At the DFT-LDA level, In5GaSe6 in No. 8 (remark: doubtful: the gap is so narrow that the bands may be inverted) shows a hole mass (harmonic mean over directions) of 0.090 m_e.